Compound & Symmetry & Case & Functional & Remark & Highest optical phonon frequency at Γ [cm^-1] \\
\hline
MgCd2ZnTe4 & P3m1 & - & PET-OMat-S+D3(BJ) (machine-learned potential) & without LO-TO splitting & 276 \\
gallium monotelluride & - & freestanding sheet, in-plane strain: +0.75%, biaxial & DFT-PBE & without LO-TO splitting & 274 \\
In2GaAl2P5 & R3m & uniaxial strain ∥ [1-100]: +2.4% & DFT-PBEsol & without LO-TO splitting & 448 \\
ordered FeGa0.5Al0.5 & P4/mmm & - & DFT-PBE & without LO-TO splitting & 313 \\